| formula | system | method | remark | NQCC C_Q for ²H [MHz] | electric-field-gradient (EFG) asymmetry η |
|---|---|---|---|---|---|
| InGaZnO4 in the amorphous state | H atom (neighbours Ga at 1.67 Å (which has 3 O), Zn at 1.69 Å (3 O); nearest O at 2.48 and 2.51 Å; H at 2.27 Å) at an O vacancy holding two H (charge 0; as two H on metals; the missing O was bonded to 3 In and 1 Ga; nearest metals Ga at 1.7 Å, In at 2.1 Å, In at 2.3 Å, In at 2.6 Å and Zn at 3.4 Å) | HSE06 on r2SCAN geometries | such values missed their lab check, which had only other elements; a learned potential made the glass | 0.099 | 0.03 |